Calculated properties

Formula, Space group, System, Functional, Remark, ΔEf [eV]
hcp Ru, P63/mmc, "neutral Ru interstitial, 36-atom cell, from the pure elements", GGA-PBEsol, -, 9.70
PtAgCuZn, Pmm2, "neutral silver on the zinc site, 32-atom cell, from the pure elements", MACE-MPA-0 (machine-learned potential), -, 0.49
normal spinel Mg2TiO4, -, "neutral magnesium vacancy, 28-atom cell, from the pure elements", SevenNet-0+D3(BJ) (machine-learned potential), -, 9.04
HfZrCO, R3m, "neutral zirconium on the hafnium site, 28-atom cell, from the pure elements", DFT-LDA, doubtful: it includes the strain energy of another functional's geometry, -0.04
Na2Cu4S3, C2/m, "neutral S vacancy (site 3 of 3), 36-atom cell, from the pure elements", PET-OMAD-S+D3(BJ) (machine-learned potential), -, 3.05
Ba3CaRu2O9, P63/mmc, "neutral ruthenium vacancy, 30-atom cell, from the pure elements", PET-OMat-S (machine-learned potential), -, 7.28
Pt3S2Se4, P-3m1, "neutral hydrogen interstitial defect, 36-atom cell, from the pure elements", SevenNet-0 (machine-learned potential), doubtful: it includes the strain energy of another functional's geometry, 0.71
GaAl2PAs2, P3m1, "neutral aluminum on the arsenic site (next to 3 Al and 1 Ga), under +1.5% of biaxial strain in the (0001) plane (on the ordered crystal's own axes), 24-atom cell, from the pure elements", r²SCAN, doubtful: it includes the strain energy of another functional's geometry, 3.45